{"formula": "ZrIrSn", "sg": "P-62c", "case": "neutral Zr monovacancy (V_Zr), μ_Zr at the Zr-rich limit", "xc": "r²SCAN", "ΔEf [eV]": 3.59}
{"formula": "Al4SiO8", "sg": "C2/m", "case": "P-for-Si substitution (P_Si)", "xc": "DD-RSH-CAM", "(0/+1) defect level above the top of the valence band [eV]": 6.41, "(0/+1) defect level below the bottom of the conduction band [eV]": 2.49, "(−1/0) defect level above the top of the valence band [eV]": 6.63, "(−1/0) defect level below the bottom of the conduction band [eV]": 2.27}
{"formula": "(10-11) Mg3Au surface", "sg": "P-3c1", "case": "top layer a half layer of MgAu, then Mg", "xc": "r²SCAN", "average surface stress (fxx + fyy)/2 (positive in tension) [N/m]": 0.4}
{"formula": "V4SiSe4S4", "sg": "F-43m", "case": "(210) surface, ending in Se (out of VSe) over S (out of SeS2), V, SeS (out of SeS2), V (out of VSe) and Si, from the bulk band edges", "xc": "r²SCAN", "EA [eV]": 5.05}